Simulation summary

Crystal, Space group, Theory, Remark, Formation energy referenced to the P63/mmc phases of KCl and KBr [meV atom⁻¹]
K2BrCl, P-6m2, hybrid DFT (HSE06), doubtful: it includes the strain energy of another functional's geometry, 9.131
orthorhombic ordered KBr0.25Cl0.75, Imm2, hybrid DFT (HSE06), doubtful: it includes the strain energy of another functional's geometry, 3.924